Calculated properties

An O atom (bonded to 4 In; 3.00 Å from the defect) at an O vacancy (charge 0; the missing O was bonded to 2 In and 2 Zn; nearest metals In at 1.7 Å, In at 2.0 Å, Zn at 2.1 Å, Zn at 2.5 Å and In at 3.6 Å) in amorphous ternary oxide containing indium and zinc in a mole ratio of 1 to 1 was studied in LAK on r2SCAN geometries (remark: such values missed their lab check; a learned potential made the glass), where its oxygen-17 quadrupolar coupling C_Q equals -1.72 MHz.

Within r2SCAN, tetragonal (P42/nmc) HfO2 with Er on 6.25% of the cation sites and compensating vacancies on 1.56% of the O sites (clamped to the polar phase's (111) plane at 0% biaxial strain, in its own lowest orientation, one quasi-random Hf30Er2O63 cell) (remark: the same calculation in r2SCAN+rVV10 missed its lab check; the tetragonal cell is distorted, and is tetragonal only on average) is found to have a ΔE relative to the polar Pca2_1 film of 42.5 meV per formula unit.

Within ωB97M-V/SMD//B3LYP-D4, the aqueous cleavage of the Ge-O bond of Ge(OH)3-OSiH3 (a cluster model of SiGe's oxide) by H3PO4 (no further explicit waters, etchant at 1 mol/L, associative path) (remark: this method missed its lab check) is found to have an electronic part (gas phase) of the Gibbs activation barrier at 25 °C of -87.9 kJ/mol, a continuum solvation component of the Gibbs free energy barrier at 25 °C of 73.9 kJ/mol, a zero-point component ΔE_ZPE of the Gibbs activation energy at 25 °C of 0.8 kJ/mol, a thermal enthalpy correction to ΔG‡ (excluding ZPE) at 25 °C of -3.3 kJ/mol and an entropic contribution (−TΔS‡) to the Gibbs free energy of activation at 25 °C of 60.6 kJ/mol.

Within r2SCAN + T-matrix and Boltzmann transport, a substitutional I atom (I_Ge) in diamond-cubic Ge (Fd3̄m) (1×10²⁰ cm⁻³ of defects in the +1 charge state, neglecting phonon-carrier scattering) (remark: this method missed its lab check on dopants that give free carriers; rough, as its electronic state depends on the k-points; sensitive to a small gap between the defect's levels) is found to have a mean phonon relaxation rate due to defect scattering at 0.5 THz of 0.22 ns⁻¹, a mean phonon relaxation rate due to defect scattering at 1 THz of 5.6 ns⁻¹, a mean phonon relaxation rate due to defect scattering at 1.5 THz of 200 ns⁻¹, a mean phonon relaxation rate due to defect scattering at 2 THz of 120 ns⁻¹, a mean phonon relaxation rate due to defect scattering at 3 THz of 98 ns⁻¹ and a mean phonon relaxation rate due to defect scattering at 4 THz of 77 ns⁻¹.

gaseous POCl3 (name: phosphoryl chloride) was studied in G0W0@ωB97X-D3(BJ)//ωB97X-D3(BJ), where its IE of occupied level 1, numbered from the top with degenerate levels merged equals 12.0 eV, its IE of occupied level 2, numbered from the top with degenerate levels merged equals 12.5 eV, its IE of occupied level 3, numbered from the top with degenerate levels merged equals 13.1 eV, its IE of occupied level 4, numbered from the top with degenerate levels merged equals 13.6 eV, its IE of occupied level 5, numbered from the top with degenerate levels merged equals 13.9 eV and its IE of occupied level 6, numbered from the top with degenerate levels merged equals 15.4 eV.

A surface Co atom (bonded to 9 Co, and to I and Hf of the adsorbate; level with the adsorbate-free surface's top heavy atom; one of 2 alike) beside intact adsorbed HfI4 on clean Co(0001) surface (at a coverage of 1.19/nm²) was studied in r2SCAN ΔSCF on r2SCAN+rVV10 geometries (remark: its lab check passed, but had no case like this; its calibration, in a metal, may not carry over; about the mean of a spin-split line), where its Co 2p3/2 binding energy (referenced to the Fermi level, calibrated to one measured line) equals 778.30 eV.

An O atom (bonded to 1 H at 0.97 Å, 1 Si at 1.73 Å and 1 Al at 1.93 Å; bonded to the added H; 0.8 Å into the amorphous Al2O3 from the interface at the Si face (0001) of 4H-SiC) at interstitial H (charge +1; 1.2 Å into the amorphous Al2O3 from the interface at the Si face (0001) of 4H-SiC) in a stack of 4H-SiC(0001)/Al₂O₃ interface structure was studied in PBEsol ΔSCF on HSE06 geometries (remark: atoms' shifts narrowly missed their lab check; one small model of the interface), where its oxygen 1s binding energy minus its average over the interior of the amorphous Al₂O₃ lacking the defect equals 1.65 eV, its initial-state term of the O 1s XPS chemical shift, measured from the mean peak position within the amorphous Al₂O₃ layer of the model without the defect equals 1.56 eV and its ΔBE(O 1s), final-state component, w.r.t. avg. BE inside defect-free a-Al₂O₃ equals 0.09 eV.

C on N's site next to Ge on Al's site in wurtzite AlN (P63mc) (charge -1, spin 1/2, about Cs symmetry, nucleus: Al with 4 N at 1.87 to 1.91 Å, 2.95 Å from the atom with the most spin, mean of 2 alike) was studied in r2SCAN on HSE06 geometries (remark: this charge is never the stable one; the isotropic part lacks core polarization), where its isotropic ²⁷Al HFCC equals -10.9 MHz and its b(²⁷Al) = (A_∥ − A_iso)/2 equals 1.38 MHz.

Within HSE06, F on O's site in amorphous InGaZnO4 of low density (5.24 g/cm³) (at an O site originally bonded to Ga at 1.87 Å, In at 2.11 Å, In at 2.15 Å) (remark: a learned potential made the glass; not checked against measurements; one site in one model; it settled at another place or with other bonds) is found to have a Fermi level, counted upwards from the conduction band minimum, at which the ion takes two electrons and parts into a neutral O vacancy and a distant ion (charge +1) of 0.15 eV.

Within LAK on r2SCAN geometries, a Ga atom (bonded to 5 O; 2.43 Å from the defect) at interstitial H (charge +1; as a hydroxyl; nearest metals Ga at 2.4 Å, Ga at 2.4 Å, Ga at 2.4 Å, In at 2.8 Å and In at 2.9 Å) in amorphous ternary oxide containing indium and gallium in a mole ratio of 2 to 1 (remark: such values missed their lab check; a learned potential made the glass) is found to have a ⁷¹Ga quadrupolar coupling constant C_Q of 31.1 MHz.

Within r2SCAN+rVV10//rev-vdW-DF2, CH₂C(CH)O* → CHC(CH)O* + H* on Al/Ru-terminated RuAl(110) (remark: the same calculation in rev-vdW-DF2 missed its lab check; the slab's lower magnetic state isn't used) is found to have a transition-state energy relative to the adsorbed reactant of 1.00 eV.

a shorted capacitor of polar (Pca21) Hf0.5Zr0.5O2 (111) between Ru(0001) electrodes (6 cation planes thick, ordered alloy, hcp Ru strained to fit the film, abrupt single-domain model, polarization counted from cubic fluorite, with Ta in place of the metal of the electrode's first plane at its top interface, polarized toward the top interface) was studied in r2SCAN+rVV10 (remark: not checked against measurements; the film became distorted at an interface), where its out-of-plane polarization P_z of the film's central structure, evaluated at zero field with cubic fluorite as the reference equals 25.9 μC cm⁻², its D-field in the middle of the film equals 24.2 μC cm⁻², its out-of-plane strain at the film center relative to bulk with the same in-plane lattice parameters equals 0.2 % and its average out-of-plane polar cation–anion displacement in the bulk equals 0.17 Å.